Simulation summary

[HSE12s] Mn2ZnGaGe2 in #63 (remark: doubtful): mixing energy relative to MnGaGe and MnZnGe in the I4/mmm structure = -16.64 meV atom⁻¹